Simulation summary

| crystal | space group | method | a-axis refractive index at 589 nm | refractive index at 589 nm for light polarized along b | refractive index at 589 nm for light polarized along c |
|---|---|---|---|---|---|
| TaNa5S4Br2 | Amm2 | r2SCAN+rVV10 shifted to the HSE06 gap | 1.97 | 2.00 | 2.02 |